Calculated properties

According to r2SCAN+rVV10, the PNF₂(310) surface (Cmc2₁) has a surface energy of 0.12 J/m2.

According to r2SCAN+rVV10, TiGeMoS₄ (Pbcm) has a volume of 18.1 Å³/atom.

At the r²SCAN level, RuWHf (I4/mmm) shows a formation energy of -0.39 eV/atom.

Experiment gives Ca2Sn (Pnma) a density of 3.47 g/cm³ (single crystal, 273 K). According to r²SCAN, Ca2Sn (P63/mmc) has a density of 3.67 g/cm³, a cohesive energy of 3.22 eV/atom and a states at Fermi level of 0.091 per eV per atom.